First-principles data

We ran WC on calcium metavanadate(010) in C2/c (film 9.8 angstroms in thickness) and found that its electron affinity is 4.4 eV.
When ScIn<sub>4</sub>N<sub>5</sub>(100) in I4/m (film 7.3 angstroms in thickness) is calculated with r2SCAN (remark: doubtful: the cells may differ in a second way, such as a distortion that only some of them made, so their differences needn't come from the stated change), the electron affinity is 4.4 eV.
When the (110) surface of B2NP in Pmc21 (5.0 Å film) is calculated with r2SCAN, the electron affinity is 3.1 eV.
We ran WC on KTlSe<sub>2</sub>(101) in I4/mcm (film 13.2 angstroms in thickness) and found that its electron affinity is 3.7 eV.
We ran PBEsol+D3(BJ) on the (010) surface of SrBiO2Br in P21/m (6.4 Å film) (remark: doubtful: the cell's symmetry or starting geometry may have kept it from a lower structure) and found that its electron affinity is 2.1 eV.
When Mg<sub>2</sub>SSe(110) in I-42d (film 10.2 angstroms in thickness) is calculated with GAM, the electron affinity is 3.1 eV.
We ran BLYP on SrPbSe<sub>2</sub>(110) in P4/mmm (film 12.3 angstroms in thickness) and found that its electron affinity is 2.4 eV.
When the (010) surface of Ag2HgSiSe3Te in Cm (4.2 Å film) is calculated with HISS+SOC, the electron affinity is 3.4 eV.
When Rb<sub>2</sub>AgCl<sub>7</sub>(010) in C2/m (film 13.7 angstroms in thickness) is calculated with mBEEF, the electron affinity is 6.4 eV.
When UBi<sub>2</sub>O<sub>6</sub>(11-20) in P-3m1 (film 3.9 angstroms in thickness) is calculated with r2SCAN, the electron affinity is 4.1 eV.
When a sheet of W<sub>2</sub>Mo<sub>3</sub>S<sub>9</sub>Se is calculated with HISS (remark: doubtful), the electron affinity is 4.0 eV.
When barium molybdate(001) in P2<sub>1</sub>/m (film 22.4 angstroms in thickness) is calculated with r2SCAN, the electron affinity is 1.5 eV.